DFT results

crystal & symmetry & case & method & remark & result \\
\hline
gas-phase dissociation SnMe3Br⁺ → SnMe3 + Br⁺ & - & - & ωB97M-V//ωB97X-D3(BJ) & not checked against measurements & dissociation energy (T = 0 K) 6.26 eV \\
phosphosilicate glass with one P to eight Si (modelled as Si32P4O74) & - & one Xe atom, at one cell's bottleneck, centred 2.83 Å from the nearest atom of the undisturbed glass, closest contact Xe to O 3.06 Å & transition-state theory on r2SCAN+rVV10 & not checked against measurements; the glass is a bond-switching model; bonds of the glass change; the gas only turns or shifts at the saddle; counted from a lower form of the glass; uncertain by an order of magnitude or more; a real film may be far more permeable & decimal logarithm of the permeability P (mol m⁻¹ s⁻¹ Pa⁻¹) of that simulation cell in the dilute-gas limit at 25 °C -48.5; decimal logarithm of the permeability P (mol m⁻¹ s⁻¹ Pa⁻¹) of that simulation cell in the dilute-gas limit at 200 °C -35.9; decimal logarithm of the permeability P (mol m⁻¹ s⁻¹ Pa⁻¹) of that simulation cell in the dilute-gas limit at 400 °C -29.5; decimal logarithm of the permeability P (mol m⁻¹ s⁻¹ Pa⁻¹) of that simulation cell in the dilute-gas limit at 900 °C -23.0 \\
a-InGaZnO (In:Ga:Zn = 1:1:2) & - & In atom (bonded to 6 O at 2.13 to 2.23 Å), quenched, defect-free, sample ID 4 & LAK on r2SCAN geometries & such values missed their lab check, which had only other elements; a learned potential made the glass & indium-115 quadrupolar coupling C_Q -72 MHz \\
a-InGaZnO (In:Ga:Zn = 4:1:1) & - & Ga atom (bonded to 4 O; 3.94 Å from the defect) at an O vacancy holding one H (charge +1; as H on metal; the missing O was bonded to 1 In and 2 Ga; nearest metals Ga at 1.8 Å, In at 2.3 Å, Ga at 2.7 Å, In at 3.6 Å and In at 3.6 Å) & r2SCAN & not checked against measurements; a learned potential made the glass; without the cell's charged background, about 0.2 eV higher per unit of positive charge; with the core hole its sign may differ & initial-state chemical shift of the Ga 1s binding energy from its mean in the defect-free film 0.03 eV; initial-state Ga 1s core-level binding energy shift relative to the same atom in the defect-free structure -0.04 eV \\
the aqueous cleavage of the Si-N bond of Si(NH2)2(OH)-NHSiH3 (a cluster model of silicon nitride) by water (helped by H2SO4) & - & 3 further explicit waters, etchant at 1 mol/L, its parts already together, associative path & LC-ωPBE-D3(BJ)/SMD//B3LYP-D4 & this method missed its lab check; probably overstates the barrier, as another protonated group would leave first; ωB97M-V's Si-N barriers are far below those from measured etch rates & ΔG‡ at 25 °C (maximum rise in G from the reactants or any prior minimum) 47.0 kJ mol⁻¹; log10 of the pseudo-first-order Eyring rate constant per bond in s⁻¹ at 25 °C and 1 mol/L preassociated etchant 4.6 \\
dissociation of H from adsorbed BHOC(CH$_{3}$)(CHC(CH$_{3}$)(O)), leaving BOC(CH$_{3}$)(CHC(CH$_{3}$)(O))* with H* also adsorbed, at Rh(211) & - & - & harmonic transition-state theory on RPBE//rev-vdW-DF2 & a bond is so stretched that an adsorbate may be little more than its pieces & log10 of the forward rate constant in s⁻¹ at 200 °C 12.8; log10 of the forward rate constant in s⁻¹ at 300 °C 12.8; log10 of the forward rate constant in s⁻¹ at 400 °C 12.8 \\
amorphous Ga-Zn mixed oxide with a molar Ga-to-Zn ratio of 1:5 & - & O atom (neighbours Ga at 1.89 Å (which has 4 O), Zn at 1.98 Å (4 O), Zn at 2.03 Å (4 O), Zn at 2.10 Å (3 O); 3.37 Å from the defect) at an O vacancy (charge +1; the missing O was bonded to 4 Zn; nearest metals Zn at 1.8 Å, Zn at 2.3 Å, Zn at 2.5 Å, Zn at 2.7 Å and Zn at 3.1 Å) & LAK on r2SCAN geometries & a learned potential made the glass; it may ionize in a larger cell; this form is never the stable one in HSE06 & site-projected s spin magnetisation (PAW sphere) 0.009 electrons; p contribution to the atom's net spin in its projector augmented-wave (PAW) sphere 0.029 electrons \\
WCl5 adsorbed on Si(100)-(2×1), with one OH and one H on each dimer, and every OH on the same side of the row & - & coverage 0.85 per nm², intact & r2SCAN+rVV10 & not checked against measurements & E$_{ads}$ (negative for stable adsorption) -1.48 eV \\
otherwise clean Si0.75Ge0.25(001)-2×1, strained to the lattice of Si (−1.0%) & - & reaction Cl* + H* → HCl(g) (recombinative desorption) at neighbouring atoms of two dimers in one row (Si-Cl and Si-H), 2.36 nm² cell & HSE06-D3(BJ)//r2SCAN+rVV10 & not checked against measurements; one random arrangement of the alloy & ΔE$_{rxn}$ (separated products) 2.54 eV; energy of reaction to the adsorbed products (desorption not included) 2.12 eV; desorption energy of the volatile product 0.43 eV \\
B1 N1 & F$\bar{4}$3m & W at the B position (W$_\text{B}$), charge state q = 0, spin S = 1/2 & HSE06 & from a small supercell, whose images affect the defect strongly; the force constants are rough & radial force constant k$_{r}$ between W and each of its 2 nearest N neighbours 32.6 eV/Å²; W–N stretching force constant for the 3rd to 4th nearest N atoms 26.6 eV/Å² \\
sinoite (Si$_{2}$ON$_{2}$) & - & Se at the N position (Se$_\text{N}$) & r2SCAN with HSE06 band edges & an unsure finite-size correction; this method missed its lab check on levels & zero-phonon line for hole capture in charge state -3 5.68 eV; lattice relaxation energy for hole capture by the -3 charge state 1.09 eV; ⟨ħω⟩ (h⁺ capture, initial q = -3) 63 meV; classical barrier for nonradiative hole capture in charge state -3 4.84 eV; emission linewidth at room temperature for hole capture by the -3 charge state 0.67 eV \\
substitutional Sb on Si sites at the WSi$_{2}$(110)/TaN(0001) interface (tetragonal WSi$_{2}$, Ta-terminated WC-type TaN) & - & solute coverage 1 atom per 0.71 nm², 4:9 coincidence cell, 0.2° rotation, TaN strained 3.1% and 2.3% & PBEsol & not checked against measurements; an idealized interface, with no sites tried inside the TaN & impurity segregation energy at the most favourable site with respect to a substitutional lattice site in bulk WSi$_{2}$ (negative = exothermic) -0.63 eV \\